PBEsol+DMFT at 600 K with a fixed double counting, paramagnetic gives orthorhombic MnRuOs3 in Cmcm (double counting: fixed, kelvin: 600) a paramagnetic DMFT band gap of 0.0 eV, a DFT+DMFT mass enhancement factor of 1.3, a γ_DMFT per f.u. of 13.3 mJ/(mol K²), a local magnetic moment at long times in dynamical mean-field theory of 0.7 μ_B and an instantaneous local moment (DFT+DMFT) of 2.22 μ_B.

DFT (r2SCAN) gives cubic LiHfIrSn in F-43m a net spin moment of 0.0 Bohr magnetons per atom.

DFT (r2SCAN) predicts that monoclinic Cs2CdV2O6Cl2 in Cm has a formation energy from the elements of -2.3 eV/atom.

DFT (r2SCAN) predicts that tetragonal MnPt3Si in P4/nmm has a V/N of 15 A^3/atom.

DFT (r2SCAN) gives tetragonal Ba2CuWO6 in I4/mmm a compression modulus of 129 GPa.

DFT (r2SCAN) predicts that hexagonal LuCdAl in P6_3mc has a V/N of 22 A^3/atom.

r2SCANh predicts that monoclinic Li5CuO4 in C2/m has a calculated E_gap of 2.4 eV.

HSEsol gives LiBi4Br5 in Cm a calculated E_gap of 1.0 eV.

DFT (PBE) predicts that orthorhombic LaLuSeS2 in Pnma has a V/N of 25 A^3/atom.

DFT (r2SCAN) gives monoclinic NdPdAg4As2 in P2_1/m (remark: 4f moments left out) a net spin moment of 0.0 Bohr magnetons per atom.

DFT (r2SCAN) predicts that rhombohedral Ba3Sc4O9 in R-3 has a V/N of 14 A^3/atom.

DFT (r2SCAN) predicts that orthorhombic Cs2AgAs in Cmcm has a V/N of 37 A^3/atom.

hybrid DFT (HSE06) predicts that cubic Cs2BiIO6 in Fm-3m has a calculated E_gap of 2.3 eV.

r2SCAN+rVV10 predicts that MgH5S3O11F3 in P1 has a calculated smallest direct gap of 6.36 eV.

r2SCAN+U predicts that monoclinic Co2Ga2O5 in C2/m has a net spin moment of 0.0 Bohr magnetons per atom.

r2SCAN+rVV10 gives hexagonal LiSr2Mg2N3 in P6_3/mmc a volumetric mass density of 3.98 g/cm³, an energy relative to the most stable decomposition products of 35 meV atom⁻¹ and an energy of cohesion of 3.73 eV/atom.